DFT results

- Sn2LaNbO6 (space group Fm-3m): PBEsol mean electron mass 0.26 electron masses
- cubic barium titanium oxide: PBE mean electron mass 0.60 electron masses [expt.: BaTiO3 (phase not stated): electron mass = 10 m_e (smallest effective mass, slightly oxygen-deficient)]
- SrIn2TiO6 (space group R32), on the lattice of SrLa2TiO6: BLYP mean electron mass 0.41 electron masses
- Al<sub>2</sub>Ge<sub>4</sub>O<sub>11</sub> (space group P-1): r2SCAN+D3(BJ) mean electron mass 0.44 electron masses
- H<sub>4</sub>KN<sub>2</sub>Na (space group Pm), under an applied pressure of 4.5 GPa: PBE mean electron mass 0.41 electron masses
- BaSrTi2O6 (space group P4/mmm), +1% uniaxial strain along [001]: r2SCAN+D3(BJ) mean electron mass 0.62 electron masses
- beta-gallium(II) selenide (space group P6<sub>3</sub>/mmc), shear strain of +2.25% between the [1-100] and [0001] directions: PBE+D3(BJ) mean electron mass 0.11 electron masses [expt.: unstrained GaSe (hexagonal, P63/mmc): electron mass = 0.5 m_e (in the basal plane)]
- NaBiTi<sub>2</sub>O<sub>6</sub> (NBT) (space group P4mm): GLLB-SC (remark: doubtful) mean electron mass 1.00 electron masses
- strontium scandium niobium oxide (Sr<sub>2</sub>ScNbO<sub>6</sub>) (space group I4/m): WC (remark: doubtful) mean electron mass 0.75 electron masses
- Al<sub>6</sub>AsSb<sub>5</sub> (space group Pm), under uniaxial strain of +3% in the [100] direction: LDA mean electron mass 0.11 electron masses
- GeHf<sub>2</sub>N<sub>8</sub>Si<sub>2</sub>Zr (space group C2), under uniaxial strain of -1% in the [010] direction: vdW-DF-cx (remark: doubtful: the differences between the cells may be largely numerical noise or rounding) mean electron mass 0.63 electron masses
- SiO2 (space group Fd-3m), at 3 GPa: PBE mean electron mass 0.60 electron masses [expt.: SiO2 (amorphous): electron mass = 0.5 m_e (film, tunnelling effective mass, thermally grown thin oxide, Fowler-Nordheim tunnelling)]